Simulation summary

With r2SCAN meta-GGA, we obtain for Ru6Pt6CuNi3 [Fmm2] an E_form of 0.10 eV per atom.

With r2SCAN+rVV10, we obtain for Au₄BiHf₄Sb₃ [Fmm2, no. 42] (remark: doubtful: it includes the strain energy of another functional's geometry) an E_form of -0.35 eV per atom.

Calculations on ordered Mg₀.₅Zn₀.₅S₀.₇₅Te₀.₂₅ [Pmmm, no. 47] with r2SCAN+rVV10 (remark: doubtful: it includes the strain energy of another functional's geometry) yield an E_form of -1.01 eV per atom.

Calculations on Ag₂As₂BaMgO₈ [P3̄, no. 147] with HSE06 hybrid DFT yield an E_form of -1.67 eV per atom.